{"compound": "(110) tetragonal TiMoN surface", "space_group": "I41md", "system": "film 4.4 angstroms in thickness", "method": "DFT-r2SCAN", "density of states N(E) averaged over approximately EF ± 0.2 eV [states/eV per atom]": 0.940}
{"compound": "(110) tetragonal TiNbRu2 surface", "space_group": "P4/mmm", "system": "film 8.6 angstroms in thickness", "method": "PW91", "remark": "doubtful", "density of states N(E) averaged over approximately EF ± 0.2 eV [states/eV per atom]": 0.766}
{"compound": "(111) face-centered cubic cadmium metal surface", "system": "film 12.6 angstroms in thickness", "method": "DFT-PBEsol", "density of states N(E) averaged over approximately EF ± 0.2 eV [states/eV per atom]": 0.356}
{"compound": "L10 NiFe", "space_group": "P4/mmm", "system": "(101) surface, 4.1 Å film", "method": "DFT-PBE", "density of states N(E) averaged over approximately EF ± 0.2 eV [states/eV per atom]": 1.150, "spin polarization around the Fermi energy [%]": -70.29, "highest spin moment of any atom [μ_B]": 2.757}